MACE-MPA-0+D3(BJ) (machine-learned potential) run on InSbSe3 in Cmc21, +3% uniaxial strain along [100], other dimensions held finished: elastic strain energy = 5.708 meV/atom, uniaxial stress (tension positive) = 2.212 GPa
SCAN+rVV10 run on ZnO, +6.75% [0001]/[1-100] shear strain finished: elastic strain energy = 5.913 meV/atom, shear component of the stress tensor = 2.643 GPa
LDA run on orthorhombic CsPbBr3, under uniaxial strain of +0.8% in the [001] direction finished: elastic strain energy = 0.175 meV/atom, uniaxial stress (tension positive) = 0.202 GPa
r²SCAN run on InAl3P2Sb2 in Cm, No. 8, -1% isotropic strain within the (001) plane finished: elastic strain energy = 1.931 meV/atom, avg. in-plane stress (+ = tension) = -1.209 GPa